{"formula": "Sr2HgSn", "sg": "I4/mmm", "xc": "PET-MAD-S 1.6 (machine-learned potential)", "atomic volume [Å³/atom]": 32}
{"formula": "Ag-Cu-Sn compound AgCu₂Sn", "sg": "P2₁/m", "xc": "MACE-MPA-0 (machine-learned potential)", "atomic volume [Å³/atom]": 16}